Crystal	Case	Theory	Remark	Result
the reaction Al(N(CH3)2)3* + TiBr4* → Al(N(CH3)2)3Br* + TiBr3* on Al-terminated Al3Ti(110)	-	RPBE//rev-vdW-DF2	this method puts whole depositions too far uphill; the program warned about an electronic state	reaction energy (each species adsorbed separately) 0.51 eV
bare copper(111)	reaction Ru(EtCp)(NC4H4) → C11H12NRu* + H* (by C-H scission; Ru(EtCp)(NC4H4) = (ethylcyclopentadienyl)(pyrrolyl)ruthenium), 0.88 nm² of surface per supercell	r2SCAN+rVV10	not checked against measurements	reaction energy (from the separated reactants to the adsorbed products, with the surface annealed) -1.42 eV
CCHCHCCC(ads) → CCHCHC(ads) + C2(ads) on mixed-terminated (Al/Ir) IrAl(110)	-	RPBE//rev-vdW-DF2	not checked against measurements	reaction energy (each species adsorbed separately) 0.26 eV
Al(CH₃)₂Br(ads) → Al(CH₃)₂(ads) + Br(ads) on the Mo(321) surface	-	RPBE//rev-vdW-DF2	this method puts whole depositions too far uphill	reaction energy (each species adsorbed separately) -0.95 eV
hydrogen-passivated (2×1) reconstruction of the silicon (001) surface, outside the reaction site	reaction SnCl4(g) → SnCl3* + Cl* (dissociative adsorption; SnCl3 goes to the Ge atom and Cl to the Si atom) at the two atoms of one dimer (bare Si and bare Ge), slab model with a 2.36 nm² lateral cell	RPBE//r2SCAN+rVV10	not checked against measurements	reaction energy (from the separated reactants to the product) -1.98 eV
the reaction Al(N(CH3)2)F* → Al(N(CH3)2)* + F* on Al-terminated RuAl(100)	-	rev-vdW-DF2	this method puts whole depositions too far uphill	reaction energy (each species adsorbed separately) 0.37 eV
AlN glass	reaction Al-N + H2 → Al-H + H-N of one molecule with one Al-N bond, one reaction site selected for a low transition state, bond length 2.04 Å, 4 N on the attacked Al, 4 Al on the leaving N, angles to that bond at N of 87°, 114° and 116°	r2SCAN on r2SCAN+rVV10 geometries	the same calculation in r2SCAN+rVV10 missed its lab check on reaction energies; a learned potential made the glass; the search is unsure in glasses with a metal	reaction energy (from the free gas and the empty glass, negative if favourable) 0.29 eV
SiH₃* decomposition to SiH₂* + H* on the Si termination of C49-TiSi₂(021) in the a < c < b cell setting	-	r2SCAN+rVV10//rev-vdW-DF2	not checked against measurements	reaction energy (each species adsorbed separately) -0.17 eV
a-Si₃N₄ surface bearing 4.3 NH₂ groups and 4.3 NH groups per nm²	reaction N-[C4H8O]* + Hf(NEtMe)4 → N-Hf(NEtMe)3* + [C4H8O]NEtMe* (Hf(NEtMe)4 = tetrakis(ethylmethylamido)hafnium) at a full inhibitor layer of butanal (bound by butanal → C4H8O*; 0.9 per nm²), 1.16 nm² of surface per supercell	optB88-vdW//r2SCAN+rVV10	not checked against measurements; its edge-sharing tetrahedra may be unusually reactive; one patch of a glass that a learned potential made; the slab has a lower form	reaction energy (from the separated reactants to the adsorbed products) -0.49 eV
surface reaction Ti(NH₃)I₄_ads → Ti(NH₂)I₄_ads + H_ads on TiN(100), N/Ti termination	-	r2SCAN+rVV10//rev-vdW-DF2	this method puts whole depositions too far uphill	reaction energy (each species adsorbed separately) 0.80 eV
bare W(110)	reaction MoOCl4 → MoOCl3* + Cl* at a full inhibitor layer of (dimethylamino)trimethylsilane (bound by SiMe3(NMe2) → SiC5H14N* + ½ H2; 2.0 per nm²), less one molecule per cell,, 1.48 nm² cell	optB88-vdW//r2SCAN+rVV10	not checked against measurements	reaction energy (from the separated reactants to the adsorbed products) -6.56 eV
amorphous SiC:H with a hydrogen content of 42 at.% (simulation cell Si₄₀C₄₄H₆₀)	reaction Si-Si + HCl → Si-Cl + H-Si of one molecule with one Si-Si bond, at one 2.28 Å Si–Si bond selected for a low-lying TS, attacked centre linked to 2 C and 2 Si, leaving centre to 3 C and 1 Si with its back bonds at 103°, 112° and 117° to that bond	PBE0-D3(BJ) on r2SCAN+rVV10 geometries	the same calculation in r2SCAN+rVV10 missed its lab check on reaction energies; the glass is a bond-switching model; other bonds change too	reaction energy (from the free gas and the empty glass, negative if favourable) 0.90 eV
Ru(0001) with 4.0×10¹⁴ F/cm² on its terrace	etch step *RuF + *F → RuF2(g) (the Ru is an adatom, and takes F from the terrace), periodic surface cell, 1.01 nm² in area	rev-vdW-DF2//r2SCAN+rVV10	not checked against measurements	reaction energy (to the adsorbed products, before desorption) 0.34 eV; reaction energy (to the adsorbed product in its lowest form found) 0.19 eV
surface reaction SiN_ads → N_ads + Si_ads on the mixed Co–Si termination of CoSi(100)	-	RPBE//rev-vdW-DF2	not checked against measurements	reaction energy (each species adsorbed separately) 0.48 eV
reaction AlCpCl* → Al(Cp)* + Cl* on Al-terminated Al3Ta(110)	-	rev-vdW-DF2	this method puts whole depositions too far uphill	reaction energy (each species adsorbed separately) 0.38 eV
the reaction CH3NCCH2* → CH3NC* + CH2* on Si-terminated MnP-type RhSi(011) (axes b < a < c)	-	RPBE//rev-vdW-DF2	not checked against measurements	reaction energy (each species adsorbed separately) 0.92 eV
amorphous Al2O3 with 7.2 OH per nm²	etch step *Al + *OH + HF(g) + NH3(g) → *Al-F + H2O(g) + NH3(g) (HF turning OH into H2O, with NH3 as the proton's relay), 1.11 nm² cell	r2SCAN+rVV10	not checked against measurements; one patch of a glass that a learned potential made; other bonds change too; the surface is metastable, as it has a lower form	reaction energy (from the separated reactants to the separated products, at the best site found) -0.73 eV
SiH₃Cl* -> SiH₂Cl* + H* on IrSi(011) with Si termination, in the b < a < c setting	-	RPBE//rev-vdW-DF2	not checked against measurements	reaction energy (each species adsorbed separately) -1.40 eV
the reaction CH2C(CH2)NCHC* → CH2C(CH2)N* + CHC* on Si-terminated NiSi2(111)	-	RPBE//rev-vdW-DF2	not checked against measurements	reaction energy (each species adsorbed separately) 0.34 eV
borophosphosilicate glass (BPSG) with 3 B and 2 P atoms per 14 Si atoms (Si₂₈B₆P₄O₇₅ cell)	reaction Si-O + H2O → Si-OH + H-O of one molecule with one Si-O bond, for one 1.62 Å Si–O bond chosen for its low-energy transition state, attacked Si coordinated by 4 O, leaving O by 2 Si, Si–O–Si angle 144°	PBE0-D3(BJ) on r2SCAN+rVV10 geometries	the same calculation in r2SCAN+rVV10 missed its lab check on reaction energies; the glass is a bond-switching model	reaction energy (from the free gas and the empty glass, negative if favourable) -0.33 eV
reaction of adsorbed AlF with adsorbed H to give adsorbed Al and adsorbed HF on the Al/Rh-terminated (110) surface of RhAl	-	r2SCAN+rVV10//rev-vdW-DF2	this method puts whole depositions too far uphill	reaction energy (each species adsorbed separately) 2.75 eV
CH₃CNHC(ads) → CH₃CNC(ads) + H(ads) on the Rh(111) surface	-	rev-vdW-DF2	not checked against measurements	reaction energy (each species adsorbed separately) 0.09 eV
the reaction Al(CH2CHCH2)I2* → AlI2* + CH2CHCH2* on Al/Co-terminated CoAl(110)	-	optB88-vdW//rev-vdW-DF2	this method puts whole depositions too far uphill; an adsorbate has partly split; close to its periodic image, so may depend on the cell's size; a bond is so stretched that an adsorbate may be little more than its pieces	reaction energy (each species adsorbed separately) -0.55 eV
amorphous InGaZnO₄ with 6.9 OH/nm²	reaction O-H* + O-Hf(NMe2)3* → (O)2Hf(NMe2)2* + HNMe2 (later ligand exchange; following O-H* + Hf(NMe2)4 → O-Hf(NMe2)3* + HNMe2; the grafted Hf is bonded to one O and one OH of the surface), slab model with a 1.16 nm² lateral cell	RPBE//r2SCAN+rVV10	not checked against measurements; may be largely strain; one patch of a glass that a learned potential made; other bonds change too	reaction energy (to the separated products) -0.73 eV; reaction energy (to the adsorbed products, before desorption) -0.94 eV; desorption energy of the gaseous product 0.20 eV
the reaction SiF2I* → SiFI* + F* on Si-terminated tetragonal MoSi2(112)	-	rev-vdW-DF2	not checked against measurements	reaction energy (each species adsorbed separately) -0.18 eV
H/Ge(100)-(2×1) at one H per dimer atom	reaction Ge-H* + BuSH → Ge-SBu* + H2 (BuSH = butanethiol), 1.28 nm² of surface per supercell	optB88-vdW//r2SCAN+rVV10	not checked against measurements	reaction energy (from the separated reactants to the adsorbed products) -0.93 eV; reaction energy (from the separated reactants to the separated products) -0.86 eV; desorption energy of the gaseous product 0.07 eV
conversion of adsorbed Mo(NH)F₅ to adsorbed Mo(HF)NF₄ on Mo/N-terminated β-Mo₂N(001)	-	RPBE//rev-vdW-DF2	this method puts whole depositions too far uphill	reaction energy (each species adsorbed separately) 1.13 eV
θ-TaN(0001), with a full layer of NH in the places of the next N	reaction N-H* + HfCl4 → N-HfCl3* + HCl, 0.89 nm² of surface per supercell	optB88-vdW//r2SCAN+rVV10	not checked against measurements; its electronic state is in doubt	reaction energy (from the separated reactants to the adsorbed products) -1.35 eV; reaction energy (from the separated reactants to the separated products) -0.89 eV; desorption energy of the gaseous product 0.46 eV
clean Si(001)-2×1	reaction As (second layer) + Si (top layer) → As (top layer) + Si (second layer) (direct exchange between the top two layers; the two bonded atoms swap places directly, with no adatom or vacancy to help), 2.36 nm² cell	RPBE//r2SCAN+rVV10	not checked against measurements; a bare dimer is flat rather than buckled in some state	reaction energy -0.87 eV
amorphous SiO₂ with 4.1 OH/nm²	reaction [C4H7O2]* + Hf(NMe2)4 → NMe2* + [C4H7O2]Hf(NMe2)3 (Hf(NMe2)4 = tetrakis(dimethylamido)hafnium) at a full inhibitor layer of butanoic acid (bound by nPrCOOH + OH* → C4H7O2* + H2O; 3.4 per nm²), less one molecule per cell,, 1.45 nm² of surface per supercell	ωB97M-V//r2SCAN+rVV10	not checked against measurements; one patch of a glass that a learned potential made; the by-product is still bonded; the slab has a lower form	reaction energy (from the separated reactants to an intermediate that still holds the by-product) -0.69 eV
amorphous HfO₂ with 6.7 OH/nm²	reaction Hf(NMe2)4 → HfC8H24N4(H)* (in which the surface's O-H bond parts, with what it took from the surface in brackets; Hf(NMe2)4 = tetrakis(dimethylamido)hafnium) at a full inhibitor layer of acetylacetone (enol) (bound by Hacac + OH* → C5H7O2* + H2O; 3.3 per nm²), less one molecule per cell,, 1.19 nm² of surface per supercell	optB88-vdW//r2SCAN+rVV10	not checked against measurements; one patch of a glass that a learned potential made	reaction energy (from the separated reactants to the adsorbed products) -0.97 eV
[Al(CH₃CH(CH₂)CH₃)2(acac)](ad) → [Al(CH₃CH(CH₂)CH₃)(acac)](ad) + CH₃CH(CH₂)CH₃(ad) on NiAl(110) (Al/Ni termination)	acac: acetylacetonate	optB88-vdW//rev-vdW-DF2	this method puts whole depositions too far uphill	reaction energy (each species adsorbed separately) -0.17 eV